Calculated properties

r2SCAN meta-GGA predicts that a neutral vacant Ag site (Vac_Ag) in Au₅AgSb (#123) (pure-element reservoirs, 28-atom supercell) has a formation energy of 0.61 eV.
PBEsol+D3 predicts that a neutral vacant Ag site (Vac_Ag) (site 1 of 2) in SrAg₂SnS₃Se (#1) (pure-element reservoirs, 32-atom supercell) (remark: doubtful: it includes the strain energy of another functional's geometry) has a formation energy of 0.41 eV.
DFT (PBEsol) gives a neutral La-on-Ru antisite defect (La_Ru) in La₂RuZn₃ (#166) (pure-element reservoirs, 24-atom supercell) a formation energy of 0.96 eV.
rVV10 gives a neutral Ti-on-Sn antisite defect (Ti_Sn) (site 2 of 3) in TiSn₃S₂Se₆ (#156) (pure-element reservoirs, 36-atom supercell) a formation energy of -1.97 eV.
PET-OMat-S (machine-learned potential) predicts that a neutral Al self-interstitial (Alᵢ) in Ga₆AlP₃As₄ (#8) (pure-element reservoirs, 42-atom supercell) (remark: doubtful: a label or description may not fit the structure that was computed) has a formation energy of 2.17 eV.
DFT (PBEsol) predicts that a neutral H interstitial (Hᵢ) in In₂Al₃P₄Sb (#8) (pure-element reservoirs, 30-atom supercell) has a formation energy of 1.65 eV.
PET-OMat-S (machine-learned potential) predicts that a neutral vacant Se site (Vac_Se) (next to 3 In and 1 Sn) in SnGeIn₄Se₈ (#160) (pure-element reservoirs, 28-atom supercell) has a formation energy of 0.55 eV.
r2SCAN+rVV10 gives a neutral O self-interstitial (Oᵢ) in Ac₂MnO₂Se₂ (#2) (pure-element reservoirs, 28-atom supercell) (remark: doubtful: it includes the strain energy of another functional's geometry) a formation energy of -1.19 eV.
HSE06 hybrid DFT predicts that a neutral B interstitial (Bᵢ) in Ca₂PdZn₇ (#115) (pure-element reservoirs, 30-atom supercell) (remark: doubtful: it includes the strain energy of another functional's geometry) has a formation energy of 1.66 eV.
DFT (PBEsol) predicts that a neutral Fe vacancy in Mn5FeGe3 (P63/mcm) (36-atom cell, from the pure elements) has a formation energy of 0.61 eV.
r2SCAN+SOC predicts that a neutral vacant K site (Vac_K) in K₂Y₄Cu₄Se₉ (#12) (pure-element reservoirs, 38-atom supercell) (remark: doubtful: it includes the strain energy of another functional's geometry) has a formation energy of 3.02 eV.
BEEF-vdW gives a neutral Sb vacancy in CsSnSb (C2/m) (36-atom cell, from the pure elements) (remark: doubtful: it includes the strain energy of another functional's geometry) a formation energy of 0.72 eV.
r2SCAN meta-GGA gives a neutral Ta-on-Nb antisite defect (Ta_Nb) (site 1 of 2) in TiTa₃Nb₂C₃ (#156) (pure-element reservoirs, 36-atom supercell) a formation energy of -0.17 eV.
PET-OMAD-S (machine-learned potential) gives a neutral Mg interstitial in Mg14InBi (P4/mmm) (32-atom cell, from the pure elements) a formation energy of 1.81 eV.
r2SCAN+SOC gives a neutral vacant Sn site (Vac_Sn) in ScZr₃Sn₂ (#115) (pure-element reservoirs, 24-atom supercell) a formation energy of 4.04 eV.
DFT (PBEsol) predicts that a neutral Fe-on-Pt antisite defect (Fe_Pt) (site 1 of 4) in Fe₂Pt₉Zn (#123) (pure-element reservoirs, 48-atom supercell) has a formation energy of 0.17 eV.
r2SCAN meta-GGA predicts that a neutral Ga interstitial in SrPt2GaGe (P4/nmm) (30-atom cell, from the pure elements) has a formation energy of 1.30 eV.
HSE06 hybrid DFT gives a neutral vacant B site (Vac_B) (site 1 of 2) in TaNbFe₂B₂ (#38) (pure-element reservoirs, 30-atom supercell) (remark: doubtful: it includes the strain energy of another functional's geometry) a formation energy of 3.15 eV.
rVV10 gives a neutral Hf self-interstitial (Hfᵢ) in HfZrS₃Te (#10) (pure-element reservoirs, 24-atom supercell) a formation energy of -1.11 eV.
DFT (PBEsol) gives a neutral Ta vacancy in TaV2Fe3 (P4/mmm) (24-atom cell, from the pure elements) (remark: doubtful: the cells may be in different spin or electronic states, so their differences needn't come from the stated change) a formation energy of 3.45 eV.
SevenNet-0 (machine-learned potential) gives a neutral vacant O site (Vac_O) (3-fold site) in Sc₆IrO₁₂ (#148) (pure-element reservoirs, 38-atom supercell) a formation energy of 1.51 eV.
r2SCAN meta-GGA predicts that a neutral H interstitial in Ti3Mo2Pt (P4/mmm) (24-atom cell, from the pure elements) has a formation energy of -0.36 eV.
r2SCAN meta-GGA gives a neutral Ru self-interstitial (Ruᵢ) in Ca₂RuIr₃Si₄ (#115) (pure-element reservoirs, 40-atom supercell) (remark: doubtful) a formation energy of 2.99 eV.
r2SCAN meta-GGA gives a neutral Nd vacancy in NdPd3S4 (Pm-3n) (32-atom cell, from the pure elements) (remark: doubtful: it includes the strain energy of another functional's geometry) a formation energy of 6.07 eV.